DFT results

Calculations on the (11-20) surface of Mg6Ir2Ag [P-3m1] (9.1 Å film) with HSE06 yield a WF of 3.9 eV. Calculations on a neutral vacant lead site in CuF₆Pb [P1̄] (32-atom cell) with r²SCAN0 yield a calculated E_gap (HOMO-LUMO) of 2.708 eV. With r2SCAN, we obtain for the Cu₂Zn₃ (100) surface [Fdd2] (4.3 Å film) (remark: doubtful) an electronic density of states near the Fermi level (within about 0.2 eV) of 0.312 states/eV per atom. Calculations on the Ag₂Ba₄O (010) surface [P2₁/m] (11.7 Å film) with PBEsol yield an electronic density of states near the Fermi level (within about 0.2 eV) of 0.734 states/eV per atom. With EV93, we obtain for the Al₄AsPSb₂ (112̄0) surface [P3m1] (10.3 Å film) an IP of 4.7 eV. Calculations on a sheet of Ga2SeS [R3m] (1 layer) with r²SCAN+D3(BJ) yield a cleavage energy of 0.3 J m-2. With HSE06, we obtain for a neutral nitrogen interstitial defect in Be₂Hf [P6/mmm] (36-atom cell) an electronic density of states near the Fermi level (within about 0.4 eV) of 0.369 states/eV per atom. With PBEsol, we obtain for the Ge₂NiPt (010) surface [P2₁/m] (7.2 Å film) an electronic density of states near the Fermi level (within about 0.2 eV) of 0.504 states/eV per atom. Calculations on phosphorus on the boron site in dicobalt boride [I4/mcm] (25% P) with r2SCAN yield a unit-cell edge length a of 4.997 Å, a c-axis lattice parameter of 4.357 Å, an avg. dopant–NN distance (10 neighbors) of 2.198 Å and a change in average atomic volume of 5.488 %. With LDA, we obtain for a sheet of GeI₂La₂ [R3̄m] (2 layers) a CBM depth below vacuum of 4.7 eV. Calculations on AlNi₅Pt₆ [C2/m] with r²SCAN+rVV10 yield an electronic density of states near the Fermi level (within about 0.4 eV) of 0.857 states/eV per atom, a spin polarization P close to the Fermi level of -56.95 % and a max. atomic spin moment ms of 0.990 μ_B. Calculations on gallium on the silicon site (3-fold site) in NiRhScSi₃ [C2/m] (1 in 24) with HSE06 yield an electronic density of states near the Fermi level (within about 0.4 eV) of 0.283 states/eV per atom. With r2SCAN, we obtain for a neutral Ga-on-Sn antisite in La5Ga2Sn [I4/mcm] (32-atom cell) a mean outward displacement of first-shell atoms from the defect site of -0.077 Å and a maximum change in position of a host atom of 0.238 Å. Calculations on manganese on the nickel site (site 2 of 2) in Ni₂Si₂TiW [P2₁/m] (1 in 8) with HSE06 yield a substitution energy E_sub of 2.0 eV. Calculations on platinum on the gold site in Au₂CaCuIn₃Y₂ [Cm] (1 in 6) with PBEsol yield a substitution energy E_sub of -0.5 eV. With PBEsol, we obtain for CuRh₃ [P6̄m2] an electronic density of states near the Fermi level (within about 0.2 eV) of 1.447 states/eV per atom, a ⟨vF⟩ of 3.169 10⁵ m/s, a Voigt–Reuss–Hill shear modulus of 104.7 GPa, an aggregate Young's modulus Y (VRH) of 276.2 GPa, a C11 of 436.2 GPa and a C12 of 171.9 GPa. With PBEsol, we obtain for Cl substituting for S (site 5 of 6) in Zn7S6Te [P1] (1 in 12) (remark: doubtful: it relaxed to a cell whose proportions differ from the given one's by over 8%) a substitution energy E_sub of 1.6 eV. Calculations on the NiRh₈ (001) surface [I4/mmm] (7.5 Å film) with HSE06 yield a calculated energy gap of 0.0 eV. With PET-OMat-S (machine-learned potential), we obtain for CoCuNiTi [P4mm] a Voigt–Reuss–Hill shear modulus of 51.95 GPa, an aggregate Young's modulus Y (VRH) of 141.2 GPa, a C11 of 203.4 GPa, a C12 of 186.0 GPa, a C13 of 113.2 GPa and a C33 of 271.1 GPa. Calculations on the PtRu (110) surface [P4/mmm] (5.7 Å film) with r²SCAN+rVV10 yield a WF of 5.2 eV. With PBEsol+DMFT, we obtain for calcium on the magnesium site in MgMnSn [P4/nmm] (1 in 8) a maximum long-time d-shell magnetic moment in the paramagnetic phase of 3.518 μ_B and a maximum instantaneous local moment of a d shell of 3.656 μ_B. With HSE06, we obtain for Si substituting for Ga in Co2Ga2Ge [P-3m1] (1 in 12) an electronic density of states near the Fermi level (within about 0.4 eV) of 0.405 states/eV per atom. Calculations on Ir substituting for Cr in C15 NbCr2 [Fd-3m] (1 in 16) with HSEsol yield an electronic density of states near the Fermi level (within about 0.4 eV) of 0.788 states/eV per atom. Calculations on a neutral vacant tantalum site (next to 12 Co, 3 Ta and 1 W) in Co₈Ta₃W [P3m1] (36-atom cell, from the pure elements) with MACE-MPA-0 (machine-learned potential) yield an E_form of 3.3 eV. Calculations on a neutral vacant germanium site in Co₃Ga₂Ge [Cmmm] (24-atom cell) with HSE06 (remark: doubtful) yield a total spin magnetic moment of the cell of 11.93 μ_B. Calculations on AsCdPSn [I2₁2₁2₁] with r2SCAN yield a Debye temperature (elastic) of 259.6 K. Calculations on As₄Cs₈KNaRb₂ [Imm2] with PBEsol yield an average nearest-neighbor distance around Na (CN = 3) of 3.317 Å. Calculations on the CsLaTe₂ (112̄0) surface [R3m] (9.3 Å film) with r2SCAN yield an IP of 4.4 eV. With HSE06, we obtain for a neutral vacant titanium site (site 1 of 3) in NbO₈Ti₃ [Cm] (36-atom cell, from the pure elements) (remark: doubtful: it includes the strain energy of another functional's geometry) an E_form of 7.0 eV. Calculations on the SSc₄ (101̄1) surface [R3̄m] (8.8 Å film) with PBEsol (remark: doubtful: the cells may differ in a second way, such as a distortion that only some of them made, so their differences needn't come from the stated change) yield an electronic density of states near the Fermi level (within about 0.2 eV) of 1.411 states/eV per atom. Calculations on CdIn₁₁Sc₂Y₂ [Cm] (close pair) with HISS (remark: doubtful: it includes the strain energy of another functional's geometry) yield an energy of the pair relative to the two isolated defects of -0.121 eV. Calculations on a neutral germanium self-interstitial in Cu₂Ge [P4/nmm] (24-atom cell) with BEEF-vdW yield an electronic density of states near the Fermi level (within about 0.4 eV) of 0.295 states/eV per atom.